TlClO4 (Pnma): theory against experiment

Density. Calculations give 5.04 g/cm³ with r2SCAN meta-GGA. Experiment gives 4.959 g/cm³ (orthorhombic, 293 K).